Simulation summary

hybrid DFT (HSE06) predicts that TlNi3ScHf3Te8 (space group P3m1) (temperature: 300) has a c-axis κ_l at T = 300 K obtained by solving the BTE at the HSE06 level of 0.10 W/(m K).
optB86b-vdW predicts that Tl2S (space group P63/mmc) has an E_f of -0.34 eV atom⁻¹. When Tl2S (R-3) is measured, the formation enthalpy is -22.7 kcal/mol, or -0.328 eV/atom (298 K).